α-aluminum oxide [R-3c, #167], Cr incorporated on the Al sublattice, charge -1, spin 2, about C1 symmetry, nucleus: Al with 6 O at 1.81 to 1.99 Å, 3.2 Å from the atom with the most spin by PBEsol on HSE06 geometries => e²qQ/h of ²⁷Al -3.26 MHz, local spin population from Voronoi analysis 0.004 electrons